Simulation summary

* cubic zinc(II) sulfide, $\mathrm{V_{S}}$ defect, M$_{tot}$ = 0 μ_B at q = +2, M$_{tot}$ = 1 μ_B at q = +1: r2SCAN (remark: one charge is never the lowest (negative U)) generalized coordinate change ΔQ, charge states +2/+1 7.22 amu^½ Å, largest single-atom relaxation between charge states +2 and +1 0.45 Å
* W interstitial in a-HfAl$_{2}$O$_{5}$, charge state +4, averaged over cells: r2SCAN (remark: not checked against measurements; a learned potential made the glass; a saddle is unconfirmed; a lower path may be missing) barrier to diffuse 10 Å from its lowest-energy site 6.68 eV
* a bilayer of ZrSSe (Se-Zr-S from the bottom) on PtSe2 midway between AbC AcB and AbC BaC stacking, sites lettered from the bottom, anions in capitals, strained to a common lattice: LDA (remark: not checked against measurements; rough, as the gap is nearly or fully closed) total energy minus that of the AbC AcB-stacked structure 6.57 meV per unit cell, interlayer spacing d (between the facing atomic planes) 2.965 Å, ΔV (top vacuum − bottom vacuum) 34.5 mV
* bare Rh(111) slab, recoil ejection of Rh from the surface, outermost rhodium atom, bonded to 9 Rh neighbors in the surface, launched outward along the normal with 7.48 eV, 0.75 nm² surface cell at 0 K, one trajectory: r2SCAN molecular dynamics kinetic energy of Rh along the surface normal at t = 15 fs 6.81 eV, kinetic energy of Rh along the surface normal at t = 30.61 fs 5.78 eV, kinetic energy of Rh along the surface normal at t = 44.8 fs 4.75 eV, kinetic energy of Rh along the surface normal at t = 64.11 fs 3.43 eV, kinetic energy of Rh along the surface normal at t = 83.07 fs 2.45 eV, kinetic energy of Rh along the surface normal at t = 110.9 fs 1.51 eV
* amorphous InGaZnO_x (In/Ga/Zn molar ratio 4/1/1), O atom (bonded to 2 In, 1 Ga and 1 Zn; 3.44 Å from the defect) at an O vacancy with one H 3.2 Å away (charge -1; as H on metal; the missing O was bonded to 2 In, 1 Ga and 1 Zn; the metals nearest to the vacant site are Ga at 1.5 Å, In at 1.9 Å, In at 2.1 Å, Ga at 3.7 Å and In at 3.8 Å): r2SCAN (remark: not checked against measurements; a learned potential made the glass; it may ionize in a larger cell; metals trap two of the electrons, and in HSE06 such forms are almost never as stable as charge +1; includes a lasting rearrangement of the glass; without the cell's charged background, about 0.2 eV higher per unit of positive charge; with the core hole its sign may differ) initial-state O 1s binding energy relative to the average for oxygen in the defect-free film 0.18 eV, initial-state O 1s core-level binding energy shift relative to the same atom in the defect-free structure 0.00 eV
* interstitial H near the interface of Al2O3 on cation-terminated In0.5Ga0.5As(001), 5.1 Å into the amorphous Al2O3 from interface 1, the upper cation-terminated (001) face of In0.5Ga0.5As against Al2O3, bonded to 1 O at charge +1, bonded to 2 Al at charge -1, Fermi level at the VBM of In0.5Ga0.5As, against H2 molecules: HSE06 (remark: one site in one model; not checked against measurements) formation energy of the defect with charge q = -1 2.61 eV
* 2×2 In adatom structure of clean InN(0001), reaction B(C2H5)3(g) → B(C2H5)2* + C2H5* (dissociative adsorption; B(C2H5)2 goes to the In adatom and C2H5 to the In rest atom) at an adatom and the nearest rest atom (bare In and bare In), A = 1.30 nm² per surface cell: HSE06-D3(BJ)//r2SCAN+rVV10 (remark: not checked against measurements) reaction energy relative to the separated reactants -0.17 eV
* gas-phase reaction Al(CH$_{3}$)$_{2}$Cl + H$_{2}$O$_{2}$ → Al(CH$_{3}$)(OOH)Cl + CH$_{4}$: transition-state theory with Eckart tunneling on ωB97M-V//ωB97X-D3(BJ) (remark: this method missed its lab check on rates) log₁₀[k$_{∞}$(100 °C)/(cm³ molec⁻¹ s⁻¹)] -14.4, log₁₀[k$_{∞}$(200 °C)/(cm³ molec⁻¹ s⁻¹)] -14.3, log₁₀[k$_{∞}$(300 °C)/(cm³ molec⁻¹ s⁻¹)] -14.2, log₁₀[k$_{∞}$(400 °C)/(cm³ molec⁻¹ s⁻¹)] -14.1
* α-quartz silicon dioxide, ($\mathrm{V_{O}}$ + $\mathrm{C_{O}}$) complex, M$_{tot}$ = 1 μ_B at q = +1, M$_{tot}$ = 2 μ_B at q = 0: DD-r2SCAN (remark: the spin is unsure; a lower electronic state was found; such values missed their lab check) relaxation energy in charge state +1, from the equilibrium geometry of charge state 0 2.36 eV, electron–phonon coupling strength (Huang–Rhys factor) in charge state +1, from the geometry of charge state 0 62, effective phonon energy ħΩ in charge state +1, along the +1/0 configuration coordinate 34 meV, relaxation energy in charge state 0, from the equilibrium geometry of charge state +1 3.06 eV, electron–phonon coupling strength (Huang–Rhys factor) in charge state 0, from the geometry of charge state +1 60, effective phonon energy ħΩ in charge state 0, along the +1/0 configuration coordinate 48 meV
* cubic carbon [No. 227], ($\mathrm{Ge_{C}}$ + $\mathrm{B_{C}}$) complex, charge 0, spin 1/2, about C3v symmetry, nucleus: C with 4 C at 1.53 to 1.54 Å, 3.69 Å from the atom with the most spin, mean of 3 alike: HSE06 isotropic ¹³C hyperfine coupling constant 8.40 MHz, ¹³C anisotropic hyperfine parameter b (A∥ = a + 2b) 1.86 MHz, net unpaired spin inside the atomic Voronoi polyhedron 0.012 electrons, site-projected net spin of s character (PAW sphere) 0.001 electrons, p contribution to the site's PAW-sphere spin magnetisation 0.008 electrons
* NiSi(010) (Pnma, b < a and b < c) with 14.2 N atoms per nm² adsorbed on the clean surface, removal of one surface atom as Ni(g), surface area of 1.13 nm² per cell: rev-vdW-DF2//r2SCAN+rVV10 (remark: not checked against measurements; a rebuilt layer, which a real surface needn't reach; an upper bound; the starting surface has a lower form) energy cost of removal at the easiest site found, with any ligands abstracted from the surface 4.95 eV
* aqueous cleavage of the Si-O bond of Si(CH3)2-O in the ring Si(CH3)2O(SiH2O) (a cluster model of a low-k organosilicate) by water, in neat water with 3 additional explicit waters, associative route: ωB97M-V/SMD//B3LYP-D4 (remark: this method missed its lab check) free energy of activation ΔG$_{act}$ (25 °C, max. rise from reactants or any prior minimum) 52.9 kJ mol⁻¹, decadic logarithm of the Eyring–Polanyi rate per bond in s⁻¹ at 25 °C in neat water 3.5